## tetragonal Zr2TiPt [P4/mmm]
PET-OMAD-S (machine-learned potential) results
single-crystal elastic constant C44: 62.12 GPa
Poisson's ratio (Voigt–Reuss–Hill average): 0.357
isotropic aggregate V_P: 4.290 km/s
v_t (polycrystal): 2.025 km/s
Debye temperature derived from elastic moduli: 256.0 K

## tetragonal TiZr2Si2 [P4/mbm]
PET-MAD-S 1.6 (machine-learned potential) results
Hill shear modulus: 88.10 GPa
modulus of elasticity (Hill average): 212.8 GPa
single-crystal elastic constant C11: 236.7 GPa
single-crystal elastic constant C12: 60.83 GPa
single-crystal elastic constant C13: 76.21 GPa
single-crystal elastic constant C33: 192.8 GPa

## Ag2SnSTeSe [Cc]
PET-OMat-S (machine-learned potential) results
v_t (polycrystal): 1.478 km/s
Debye temperature derived from elastic moduli: 161.1 K

## orthorhombic In4AsSb3 [Pmm2], under biaxial strain of +1% in the (001) plane
r2SCAN results
softest optical mode frequency at q = 0 (negative if unstable): 41.00 cm⁻¹

## tetragonal Sr3CaCu2 [P4/mmm]
LDA results
E_form: 0.06 eV/atom

## monoclinic Pt5Li [C2/m]
PBEsol results
remark: without LO-TO splitting
highest-frequency Γ mode without LO–TO splitting: 424 cm⁻¹

## 1T-HfS2 [P-3m1], -4.5% uniaxial strain parallel to [11-20]
rev-vdW-DF2 results
remark: doubtful: two programs disagree under rev-vdW-DF2
κ_ph(300 K) perpendicular to the c axis: 18.64 W/m-K
c-axis phonon thermal conductivity κ_ph at T = 300 K: 3.087 W/m-K

## hexagonal Pd2Cu3In [P-62m]
AM05 results
average DOS within approximately ±0.2 eV of the Fermi level: 0.360 states/eV per atom

## rhombohedral CsCl3 [R-3m]
PBEsol results
theoretical E_gap: 2.51 eV

## D022 Pd3In, under biaxial strain of +2% in the (110) plane
r2SCAN results
remark: without LO-TO splitting
highest-frequency Γ mode without LO–TO splitting: 188 cm⁻¹

## orthorhombic MoCoPt2 [Cmcm]
HISS results
remark: doubtful
average volume per atom: 14.5 Å³ per atom

## orthorhombic Co3Al2Ge2 [Immm], under biaxial strain of -1% in the (100) plane
SOGGA results
average DOS within approximately ±0.2 eV of the Fermi level: 0.489 states/eV per atom

## trigonal Ba3HfSn2O9 [P-3m1]
PBEsol results
single-crystal elastic constant C33: 282.9 GPa
single-crystal elastic constant C44: 101.2 GPa
Poisson's ratio (Voigt–Reuss–Hill average): 0.243
isotropic aggregate V_P: 6.157 km/s
v_t (polycrystal): 3.587 km/s
Debye temperature derived from elastic moduli: 490.2 K

## tetragonal Ba4Mg4Cu3Ag [I4mm]
PET-MAD-S 1.6 (machine-learned potential) results
average volume per atom: 30.1 Å³ per atom

## tetragonal Cs2SiCl5Br [I4mm]
r2SCAN results
E_form: -1.76 eV/atom

## Ni2Al [Cmc21]
HSE06 results
remark: without LO-TO splitting
highest-frequency Γ mode without LO–TO splitting: 353 cm⁻¹

## trigonal InGeSbI6 [P312]
PBEsol results
remark: without LO-TO splitting
highest-frequency Γ mode without LO–TO splitting: 153 cm⁻¹

## monoclinic CsKPdICl3 [Pm]
HSE06 results
theoretical E_gap: 2.41 eV

## rhombohedral LaNiSi2 [R-3m]
MACE-MPA-0 (machine-learned potential) results
E_form: -0.79 eV/atom

## tetragonal CsMg4PAs2 [P4/mmm], biaxially strained by +2% in the (100) plane, cell otherwise fixed
DD-PBE0 results
theoretical E_gap: 2.23 eV

## EuCo2P2 [I4/mmm]
r2SCAN results
remark: doubtful: it relaxed to a cell whose proportions differ from the given one's by over 8%
average volume per atom: 15.4 Å³ per atom

## triclinic Mg4Cd2TeSe5 [P1], +2% uniaxial strain parallel to [001]
r2SCAN results
static dielectric constant κ: 7.9

## orthorhombic NiAgAl [Cmcm]
r2SCAN results
remark: doubtful: it relaxed to a cell whose proportions differ from the given one's by over 8%
Debye temperature derived from elastic moduli: 314.6 K

## chalcopyrite CuGaSe2 [I-42d], at 2 gigapascals
r2SCAN results
theoretical direct gap E_g,dir: 0.689 eV
experiment: CuGaSe2 (chalcopyrite, I-42d) at ambient pressure: band gap 1.65 eV (direct)